{"compound": "MoIr5", "space_group": "P-62m", "method": "r2SCAN meta-GGA", "computed band gap with spin-orbit coupling [eV]": 0.00}